Computed values

* wurtzite ZnO (P63mc), Zn-site K, q = 0, S = 1/2, approximate Cs symmetry: DD-PBE0 on HSE06 geometries total spin population on the K atoms 0.02 electrons, total spin population on the O atoms 0.97 electrons, total spin population on the Zn atoms 0.01 electrons